Within r²SCAN with hybrid band edges, a SiGe channel with an a-Ti<sub>0.9</sub>Zr<sub>0.1</sub>O<sub>1.71</sub>N<sub>0.19</sub> dielectric (remark: a learned potential made the glass; this method failed its lab check) is found to have a CBO (Ti<sub>0.9</sub>Zr<sub>0.1</sub>O<sub>1.71</sub>N<sub>0.19</sub> relative to SiGe) of 0.428 eV and a VBO (SiGe relative to Ti<sub>0.9</sub>Zr<sub>0.1</sub>O<sub>1.71</sub>N<sub>0.19</sub>) of 2.77 eV.
the interface between VSi<sub>2</sub> and Si (001), with segregated Se was studied in r²SCAN with HSE06 band edges (remark: this method failed its lab check), where its electron Schottky barrier equals 0.48 eV and its hole Schottky barrier equals 0.64 eV.
a film of monoclinic LaTaO<sub>4</sub> (100) on cubic AlAs (110) was studied in r²SCAN+rVV10, where its work of separation per unit area equals 1.27 J/m2, its shortest nearest-neighbor distance across the interface equals 1.85 Å and its interface dipole barrier equals -1.99 eV.
monolayer WS<sub>2</sub> on a Fe (100) electrode was studied in r²SCAN+rVV10 with HSE06 band edges (remark: this method failed a lab check: a barrier's change between two contacts, against spectra), where its electron Schottky barrier equals 0.50 eV and its hole Schottky barrier equals 1.566 eV.